Simulation summary

- copper (111) (clean starting surface, added bromine coverage 13.7 nm⁻²), recoil ejection of CuBr from the surface, CuBr with its shared ligands kicked outward normal to the surface, its Cu bonded to 3 surface Br atoms and its Br atoms making 1 bonds to surface Cu, Cu 1.39 Å under the uppermost atom, 0.66 nm², 0 K: r²SCAN+rVV10 on r²SCAN geometries (remark: the same calculation in r2SCAN missed its lab check on differences between elements' cohesive energies; may be of another electronic state than r2SCAN's) energy cost of removing a neutral CuBr group with both fragment and surface held rigid 4.14 eV